Calculated properties

substitutional C (Si site) at the (111) twin boundary of NiSi in the MnP structure, number of solute atoms per unit GB area = 2.63 nm⁻² | PBEsol + Landauer transport (remark: the same calculation in r2SCAN missed its lab check on pure metals' clean boundaries; the functionals differ widely on the added resistance; may not be converged) | excess specific resistance relative to the clean boundary 0.16 fΩ m² | ASR (area-specific resistance) 1.63 fΩ m² | 1 − T̄ (T̄ = mean electron transmission probability) 50.3 % | ballistic Landauer conductance per unit area 0.3087 ×10¹⁵ S/m²
HfZrO₄ [Pc, no. 7], Ta–H complex (Ta_Hf–Hᵢ), chemically ordered alloy, most stable configuration at every charge state | hybrid DFT (HSE06) (remark: not checked against measurements) | formation energy change ΔE_form of the defect in charge state 0 for a -1.5% hydrostatic change in cell volume -27 meV | formation energy change ΔE_form of the defect in charge state 0 for a +1.5% hydrostatic change in cell volume 27 meV | formation energy at -2% (001) biaxial strain relative to the unstrained crystal, q = 0 -75 meV | formation energy at +2% (001) biaxial strain relative to the unstrained crystal, q = 0 31 meV | change in defect formation energy at -1% strain under uniaxial stress along [100], charge state 0 -28 meV | change in defect formation energy at +1% strain under uniaxial stress along [100], charge state 0 24 meV
amorphous HfO2 on monolayer WSe2, O atom (bonded to 1 H at 0.96 Å and 2 Hf at 2.13 Å; bonded to the added H; 1.6 Å into the amorphous HfO2 from the interface) at an O vacancy with added H (charge +3; 0.9 Å into the amorphous HfO2 from the interface) in a stack | r2SCAN ΔSCF on HSE06+D3(BJ) geometries (remark: atoms' shifts narrowly missed their lab check; one small model of the interface; includes a wider rearrangement of the stack; an unsure alignment; atoms move off their sites; the passivant doesn't stay bonded at the defect) | O 1s BE shift vs. the same atom without the defect 2.85 eV
amorphous In-Ga-Zn oxide (In:Ga:Zn = 1:3:2), hydroxyl's O at interstitial H (charge +1) | HSE06 on r2SCAN geometries (remark: such values missed their lab check; a learned potential made the glass; some sites include a lasting rearrangement of the glass) | average absolute ¹⁷O quadrupole coupling constant C_Q for the 3 sites where O is bonded to 1 Ga and 2 Zn 4.20 MHz | average absolute ¹⁷O quadrupole coupling constant C_Q for the 6 sites where O is bonded to 1 In and 1 Ga 6.42 MHz | mean magnitude of the nuclear quadrupole coupling constant C_Q of ¹⁷O over the 4 sites bonded to 1 In, 1 Ga and 1 Zn 5.84 MHz | average absolute ¹⁷O quadrupole coupling constant C_Q for the 3 sites where O is bonded to 1 In and 1 Zn 5.91 MHz | average absolute ¹⁷O quadrupole coupling constant C_Q for the 5 sites where O is bonded to 1 In and 2 Zn 5.23 MHz
amorphous multicomponent oxide with In, Ga and Zn cations in a mole ratio of 5:1:6, O atom (bonded to 1 In and 3 Zn; 3.45 Å from the defect) at an O vacancy holding one H (charge -1; as H on metal; the missing O was bonded to 2 In and 1 Ga; nearest metals Ga at 1.6 Å, In at 1.7 Å, In at 2.4 Å, Zn at 3.3 Å and Zn at 3.7 Å) | DFT (r2SCAN) (remark: not checked against measurements; a learned potential made the glass; it may ionize in a larger cell; metals trap two of the electrons, and in HSE06 such forms are almost never as stable as charge +1; without the cell's charged background, about 0.2 eV higher per unit of positive charge; with the core hole its sign may differ) | initial-state contribution to the O 1s binding energy shift from the average over O atoms in the defect-free film 0.14 eV | initial-state oxygen 1s core-electron binding energy minus that of the same atom without the defect -0.16 eV
amorphous multicomponent oxide with In, Ga and Zn cations in a mole ratio of 1:3:6, Zn atom (bonded to 3 O and 1 H; to 4 O without the defect; 1.72 Å from the defect) at interstitial H (charge -1; as H on metal; nearest metals Zn at 1.6 Å, Zn at 1.7 Å, Zn at 2.8 Å, Zn at 2.8 Å and Ga at 2.9 Å) | LAK on r2SCAN geometries (remark: such values missed their lab check; a learned potential made the glass; usually not the lowest form at this charge; includes a lasting rearrangement of the glass; the sign means little, as η is near 1) | zinc-67 quadrupolar coupling C_Q -14.7 MHz
non-crystalline Ga-Zn oxide of metal composition Ga:Zn = 5:1, H atom (no metal; nearest O at 2.62 and 2.70 Å; H at 0.746 Å) at an O vacancy with two H 2.3 and 2.4 Å away (charge +1; as H2; the missing O was bonded to 3 Ga; the metals nearest to the vacant site are Ga at 1.7 Å, Ga at 2.6 Å, Ga at 2.8 Å, Ga at 2.9 Å and Ga at 3.4 Å) | LAK on r2SCAN geometries (remark: a learned potential made the glass; this form is never the stable one in HSE06) | s-like net spin within the atom's PAW radius 0.004 electrons
cleavage by aqueous H₃PO₄ of the Si–N bond of SiF₂-NH in cyclic SiF₂NH(SiH₂NH), a cluster model for silicon nitride, 3 extra explicit H2O, [etchant] = 1 M, associative alternative to the lowest pathway found | r2SCAN-D4/SMD//B3LYP-D4 (remark: this method missed its lab check; ωB97M-V's Si-N barriers are far below those from measured etch rates) | ΔG‡(25 °C, largest rise from reactants or any earlier minimum) 26.8 kJ/mol
CaSi [Cmcm, no. 63], randomly distributed substitutional Si on Ca sites, 12% of Ca sites, equivalent to 6.2 per 100 total lattice sites | LDA on PBEsol geometries (remark: many defects may have changed form on relaxing) | Fermi-level DOS per atom 0.38 states/(eV atom)
non-crystalline In-Zn oxide of metal composition In:Zn = 5:1, O atom (of a hydroxyl; neighbours Zn at 2.25 Å (which has 4 O), In at 2.25 Å (4 O), In at 2.40 Å (6 O); H at 0.973 Å; 0.97 Å from the defect) at interstitial H (charge -1; as a hydroxyl; nearest metals Zn at 2.5 Å, Zn at 2.7 Å, In at 2.8 Å, In at 2.8 Å and In at 2.9 Å) | HSE06 ΔSCF on r2SCAN geometries (remark: a learned potential made the glass; it may ionize in a larger cell; metals trap two of the electrons, and in HSE06 such forms are almost never as stable as charge +1; without the cell's charged background, about 0.2 eV higher per unit of positive charge) | ΔEB(O 1s) with respect to the pristine-film O average 1.33 eV
Ni3Si [Pm-3m], interstitial Br, most stable site, Br takes a site of Si and pushes that atom out, Br next to 10 Ni, one Si atom moved from its own site to a site of Ni, host Ni displaced off the lattice sites | DFT (r2SCAN) (remark: rough, from a coarse k-mesh) | defect relaxation volume 28.9 Å³
CF₂/hydroxylated m-ZrO₂(001), bridging OH density 7.5 nm⁻², molecularly adsorbed at 0.93 per nm² | r2SCAN+rVV10 (remark: at best metastable, as a reacted form is lower in r2SCAN+rVV10) | net charge of the adsorbed species by Bader partitioning -0.06 e | ΔE_vac on adsorption 0.40 eV
initially bare Rh(111), after adsorbing 8.0 Br per nm², removal of one surface atom as RhBr(g), 0.75 nm² cell | r2SCAN+rVV10 (remark: not checked against measurements; an upper bound; r2SCAN+rVV10's magnetism here may be an artefact) | minimum removal energy over the sites sampled, any ligands coming from the surface 5.26 eV
SiC [P63mc], 6H polytype, in tension along [2-1-10], other stresses relaxed | HSE06 on r2SCAN geometries (remark: the same calculation in r2SCAN missed its lab check) | tensile σ_ideal (estimated at r2SCAN ε_peak) 60.6 GPa
amorphous phase of InGaZnO₄ (270 K/ps quench), Zn atom (bonded to 4 O; 2.58 Å from the defect) at interstitial H (charge +1; as a hydroxyl; nearest metals Zn at 2.6 Å, In at 2.6 Å, In at 2.7 Å, Zn at 2.9 Å and Ga at 3.2 Å) | HSE06 on r2SCAN geometries (remark: such values missed their lab check; a learned potential made the glass; includes a lasting rearrangement of the glass) | zinc-67 quadrupolar coupling C_Q -14.1 MHz
amorphous multicomponent oxide with In, Ga and Zn cations in a mole ratio of 2:3:1, metal with a share of the trapped electrons at an O vacancy (charge 0) | r2SCAN ΔSCF (remark: not checked against measurements; a learned potential made the glass; some sites may ionize in a larger cell; some sites include a lasting rearrangement of the glass) | In 3d XPS binding-energy shift from the element's average in the defect-free film (mean over the 5 sites 5-fold coordinated by O) -0.40 eV
Ni₂Si [Pnma, no. 62], vacancy-mediated migration of Ca, at a Ni lattice site with a paired Ni vacancy, cell axes ordered b < a < c | PBEsol on r2SCAN geometries (remark: not checked against measurements) | vacancy–solute binding energy, positive for attraction 0.52 eV
non-crystalline Ga-Zn oxide of metal composition Ga:Zn = 1:5, O atom (bonded to 1 Ga and 3 Zn; 3.19 Å from the defect) at interstitial H (charge -1; as a hydroxyl; nearest metals Zn at 2.4 Å, Zn at 2.4 Å, Zn at 2.5 Å, Ga at 2.6 Å and Zn at 2.8 Å) | HSE06 on r2SCAN geometries (remark: such values missed their lab check; a learned potential made the glass; metals trap two of the electrons, and in HSE06 such forms are almost never as stable as charge +1; the sign means little, as η is near 1) | ¹⁷O quadrupole coupling C_Q (eQV_zz/h) 2.89 MHz
gaseous AlC4H13N2 in the saturated vapor over solid Al2(C2H7N2)2(Me)4 (C2H7N2 has SMILES CN(C)[NH-]), hypothetical molecular crystal built by substitution in the Ga analogue's structure, P-1, 1 f.u. in the primitive cell | r2SCAN+rVV10//rev-vdW-DF2 (remark: the same calculation in rev-vdW-DF2 missed its lab check on differences between like compounds; melting and decomposition are ignored; a very soft mode may overstate the entropy and pressure) | gas-phase mole fraction at the 1 Torr saturation temperature 3.1e-09
α-cristobalite SiO2(101) with 4.9 single silanols per nm², reaction O-H* + O-WF5* → (O)2WF4* + HF (later ligand exchange; following O-H* + WF6 → O-WF5* + HF; the grafted W is bonded to one O of the surface), 1.63 nm² cell | transition-state theory on HSE06-D3(BJ)//r2SCAN+rVV10 (remark: r2SCAN+rVV10 missed its lab check on barriers) | common logarithm of the reaction rate constant over the barrier (s⁻¹) at T = 100 °C -7.1 | common logarithm of the reaction rate constant over the barrier (s⁻¹) at T = 200 °C -3.2 | common logarithm of the reaction rate constant over the barrier (s⁻¹) at T = 300 °C -0.6 | common logarithm of the reaction rate constant over the barrier (s⁻¹) at T = 400 °C 1.2
SiH₄* + F* → SiH₃* + HF* over Ir(211) at an F precoverage of 12.8 per nm², slab cell with a surface area of 1.09 nm² | harmonic transition-state theory on r2SCAN+rVV10//rev-vdW-DF2 (remark: the same calculation in rev-vdW-DF2 missed its lab check on clean surfaces' barriers; the layer rearranges into a higher form than its reference, and a lower one may exist; a pose with a barely broken bond is lower; an adsorbed state may be short-lived; it may split as it lands) | log10 k_fwd (s⁻¹ per site, unit coverages) at 200 °C 13.0 | log10 k_fwd (s⁻¹ per site, unit coverages) at 300 °C 13.1 | log10 k_fwd (s⁻¹ per site, unit coverages) at 400 °C 13.1
OH/H-terminated Ge(100)-(2×1) (one of each per dimer, all OH on the same side of the dimer row), N atom (in C4H12NSi; bonded to 2 C and Si; accepting an H bond from O) of the adsorbed product of the step O-H* + SiH2(NEt2)2 → O-SiH2(NEt2)* + HNEt2, coverage 0.78 × 10¹⁴ cm⁻² | PBEsol ΔSCF on r2SCAN+rVV10 geometries (remark: not checked against measurements; the product may have lower forms) | N 1s core-level BE shift referenced to N bonded to 2 C and Si in the isolated BDEAS precursor -0.30 eV
amorphous Ga-Zn oxide (Ga:Zn = 1:1), Ga atom (neighbours O at 1.80, 1.80, 1.87 and 1.88 Å; nearest metal Zn at 2.73 Å; 3.31 Å from the defect) at interstitial H (charge +1; as a hydroxyl; nearest metals Zn at 2.4 Å, Zn at 2.4 Å, Zn at 2.6 Å, Ga at 2.7 Å and Zn at 2.7 Å) | LAK ΔSCF on r2SCAN geometries (remark: not checked against measurements; a learned potential made the glass; includes a lasting rearrangement of the glass; without the cell's charged background, about 0.2 eV higher per unit of positive charge) | ΔEB(Ga 2p) with respect to the pristine-film Ga average -0.39 eV
clean Si(001)-2×1, reaction GeH3SiH3(g) → GeH2SiH3* + H* (dissociative adsorption) at neighbouring atoms of two dimers in one row (bare Si and bare Si), 2.36 nm² cell | transition-state theory on RPBE//r2SCAN+rVV10 (remark: r2SCAN+rVV10 missed its lab check on barriers) | log10 of the barrier-crossing rate in s⁻¹ per vacant site from the gas phase at 400 °C and 1 Torr -1.7 | log10 of the barrier-crossing rate in s⁻¹ per vacant site from the gas phase at 600 °C and 1 Torr -1.1 | log10 of the barrier-crossing rate in s⁻¹ per vacant site from the gas phase at 800 °C and 1 Torr -0.7 | log10 of the barrier-crossing rate in s⁻¹ per vacant site from the gas phase at 1000 °C and 1 Torr -0.4